Computed values

crystal, symmetry, method, result
BaCu, R-3m, r²SCAN+rVV10, real part of the dielectric constant at a wavelength of 633 nm -11; ε″(633 nm) 8.6
wurtzite-stannite CdCu2S4Si, -, DFT-r2SCAN, elastic stiffness constant C11 125 GPa; elastic stiffness constant C12 62.7 GPa; elastic stiffness constant C13 54.6 GPa; elastic stiffness constant C22 116 GPa; elastic stiffness constant C23 49.3 GPa; elastic stiffness constant C33 151 GPa